DFT results

[r2SCAN] barium lanthanum copper telluride BaLaCuTe3 in Pnma, no. 62: net spin moment = 0.00 μB per atom
[r2SCAN] Ga4CdSb4Se in R3m, no. 160: volume per atom = 28.9 Å³/atom
[r2SCAN] TaW4 intermetallic in R-3m, no. 166, (01-18) surface: electron work function = 4.55 eV
[r2SCAN] Ti4Bi2NaKO12 in R3, no. 146: volume per atom = 12.0 Å³/atom